First-principles data

Tl2MnCl6 (space group Fm-3m) | GW (G0W0@r²SCAN) | calculated band gap E_g 2.90 eV
Ba3NiO4 (space group R-3c), phosphorus on the oxygen site (next to 6 Ba), substitution level 1/16 | DFT (r2SCAN) | lattice constant a 8.046 Å | c-axis length 16.56 Å | ⟨d_NN⟩ (dopant site, 6-fold coordination) 3.014 Å | volumetric strain based on volume per atom 4.963 %